DFT results

Formula & Case & Functional & Remark & dTS(H–O) of the bond formed in the reaction [Å] & dTS(Si–O) of the bond formed in the reaction [Å] & O–H separation at the saddle point for the bond that breaks [Å] & Si–O separation at the saddle point for the bond that breaks [Å] & Lower bound on the imaginary frequency along the reaction coordinate at the transition state [cm⁻¹] & Zero-point energy correction to the transition-state energy relative to the separated reactants [eV] \\
\hline
methyl-terminated amorphous SiO2 with residual OH (2.8 Si-CH3 and 1.4 OH per nm²), a model of SiOCH & reaction O-H* + SiMe3(OMe) → O-SiMe3* + MeOH (SiMe3(OMe) = methoxytrimethylsilane), 1.45 nm² periodic slab model & r2SCAN+rVV10 & one patch of a glass that a learned potential made; the slab may have a lower form & 1.02 & 2.08 & 1.51 & 1.87 & 194 & 0.05 \\